Within r2SCAN, scheelite GdNbO4 (remark: without LO-TO splitting) is found to have a maximum zone-center phonon frequency (no LO-TO splitting) of 803 cm^-1. Within HSE06, Mg2HfS4 (No. 62) is found to have a computed E_g (direct) of 3.41 eV. Within derived from HSE06, and from the study of a defect (r2SCAN, against HSE06's band edges), Li on Mg's site in Mg2GeS4 (Pnma) is found to have a depth of the dopant acceptor level from the nearest band edge of 0.86 eV. Hg6Cd (No. 123) was studied in r2SCAN, where its enthalpy of formation equals 0.04 eV per atom. Substitutional Cd on the Al site (Cd_{Al}) in ordered AgAlSe0.5S1.5 (No. 5) was studied in the study of a defect (r2SCAN, against HSE06's band edges), where its defect formation energy E_f (E_F at midgap, most favorable chemical potentials) equals 0.72 eV. Ba2CoF6 (No. 139) was studied in r2SCAN+U, where its volume per atom equals 15.1 Å^3/atom. perovskite SrCoO3 was studied in a learned potential, on slabs that it relaxed and DFT didn't, where its ⟨γ⟩_Wulff (MLIP-relaxed slabs, not DFT-relaxed) equals 0.984 J m⁻², its Wulff area fraction of the main facet family from slabs relaxed with a machine-learning potential but not with DFT equals 82 %, its flatness of the equilibrium crystal shape from slabs relaxed with a machine-learning potential rather than DFT equals 1, its elongation of the equilibrium crystal shape from slabs relaxed with a machine-learned potential rather than DFT equals 1 and its sphericity Ψ of the Wulff construction from slabs optimized with a machine-learned interatomic potential and not with DFT equals 0.96. the CsPt(10-10) surface (No. 194) was studied in r2SCAN, where its workfunction equals 1.39 eV. Within HSE06, Ag3AuGa20S32 (No. 121) is found to have a volume per atom of 22.1 Å^3/atom. the SrPtGe3(100) surface (No. 107) was studied in RPBE, where its hydrogen adsorption energy calculated with the RPBE functional equals 0.005 eV, its ΔE_CO* (RPBE) equals -0.63 eV and its RPBE adsorption energy difference ΔE_H − ΔE_CO equals 0.64 eV. Y3Te2 (P-3m1) was studied in r2SCAN+rVV10, where its computed band-gap energy equals 0.00 eV. Within r2SCAN, the La8Sc7CrO24(021) surface (No. 2) is found to have a γ_surf of 1.27 J m⁻². Within r2SCAN, HfZr2Ge2 (No. 127) is found to have an enthalpy of formation of -0.86 eV per atom. Within band alignment (HSE06, as a correction to r2SCAN), the ordered In0.5GaAl0.5O3(110) surface (No. 15) (remark: about 0.4 eV more on a face of like energy) is found to have a HSE06 hole injection barrier from cubic SiC of 1.33 eV. Ga4SnSb2Se (I-42m) was studied in r2SCAN+rVV10, where its energy of the next band above the CBM at the same k-point, relative to the CBM equals 0.96 eV, its smallest energy separation to the next band among states near the valence band maximum equals 0.03 eV, its smallest principal effective mass of holes equals 0.24 mₑ, its maximum eigenvalue of the hole effective-mass tensor equals 0.40 mₑ, its depth of the highest opposite-spin valence state below the valence band maximum equals 0.00 eV and its VB1–VB2 splitting at the VBM equals 0.12 eV. Within the study of doping limits (r2SCAN, against HSE06's band edges), AgAuS2 (No. 12) is found to have an n-type Fermi-level limit below E_C of -0.74 eV and a VBM-referenced Fermi energy at the hole-doping limit of -0.15 eV. TaVO5 (No. 62) was studied in r2SCAN+U, where its volumetric mass density equals 4.50 g cm⁻³ and its E_hull (compound itself excluded from the hull) equals -36 meV/atom. Within r2SCAN, Ca2Ru3O8 (No. 12) is found to have a volume per atom of 12.8 Å^3/atom. Within r2SCAN, Ca5Ga2As6 (No. 55) is found to have an E_b (hydrogenic donor) of 15.2 meV, an effective Bohr radius of a hydrogenic donor of 26.0 Å and a total (electronic + ionic) dielectric constant ε_0 for screening of a point charge of 17.9. Within r2SCAN, Mg3Ag4In (R-3m) is found to have a G of 30 GPa and an E-modulus of 79 GPa. The (31-2) surface of LiSiF5 (C2/c) was studied in r2SCAN+rVV10, where its γ_surf equals 0.36 J m⁻². YHTe (P-6m2) was studied in r2SCAN, where its volume per atom equals 19.6 Å^3/atom. Within r2SCAN+rVV10, the MgMnTe2(100) surface (No. 115) is found to have a γ_surf of 0.50 J m⁻². corundum-type Mg4Nb2O9 was studied in r2SCAN+U, scaled to measurement, where its r2SCAN+U-derived photon energy of Mn(II) emission equals 1.47 eV.